Computed values

A defect pair of a substitutional Zn impurity at the Ga site and a substitutional Zn impurity at the Ga site in gallium nitride (charge -1, spin 1/2, about Cs symmetry, nucleus: Ga with 4 N at 1.93 to 1.96 Å, 4.91 Å from the atom with the most spin, mean of 2 alike) was studied in DD-PBE0 on HSE06 geometries, where its quadrupole coupling eQVzz/h of ⁶⁹Ga equals -5.45 MHz and its net spin on the atom (in its Voronoi cell) equals 0.003 electrons.